Computed values

With r²SCAN, we obtain for S at the Sb position in Al7P4Sb3 (space group #146) (sublattice concentration 1/12) an a of 10.74 angstrom, a c-axis length of 9.931 angstrom, an average distance from the dopant site to its 4 nearest neighbors of 2.493 angstrom and a per-atom volume change ΔV/V0 of -1.496 %. Calculations on Cl at the O position (4-fold site) in SrNi2As2O8 (space group #148) (sublattice concentration 1/32) with LDA+U yield a M_tot per cell of 15 Bohr magnetons and a maximum site-projected spin moment of 1.704 Bohr magnetons. With LDA, we obtain for Li at the Pd position (site 2 of 2) in intermetallic WPd3 (space group #139) (16.7% Li doping) a N(E) within ~0.4 eV of EF of 0.713 states/eV per atom. With GGA-PBEsol, we obtain for Cu at the Ni position in intermetallic NiFe (space group #194) (sublattice concentration 1/18) a N(E) within ~0.4 eV of EF of 1.106 states/eV per atom, a degree of spin polarisation around EF of -35.91 %, a M_tot per cell of 55.45 Bohr magnetons and a maximum site-projected spin moment of 2.454 Bohr magnetons.